Calculated properties

formula & symmetry & method & result \\
\hline
Ti$_3$Ta$_6$Mo$_2$W & Immm & r2SCAN & crystal density 12.96 g/cc; average nearest-neighbor distance ⟨d$_{NN}$⟩ 2.729 Å; lattice parameter a 4.625 Å; b-axis length 9.124 Å; c 9.750 Å; Mo–neighbour distance averaged over the 8 closest atoms 2.763 Å \\
NiZnAl & P4$_2$/mmc & r2SCAN & crystal density 5.692 g/cc; average nearest-neighbor distance ⟨d$_{NN}$⟩ 2.435 Å; lattice parameter a 4.125 Å; c 5.179 Å; ⟨d$_{NN}$⟩ (Al site, 10-fold coordination) 2.659 Å \\
RbYIn$_2$Br$_6$ & R3 & PBEsol & crystal density 3.846 g/cc; average nearest-neighbor distance ⟨d$_{NN}$⟩ 2.919 Å; lattice parameter a 8.027 Å; c 20.50 Å; first-shell ⟨d⟩ at the Br site 2.786 Å \\
MgCrTeO$_6$ & P312 & PBEsol & crystal density 5.105 g/cc; lattice parameter a 5.003 Å \\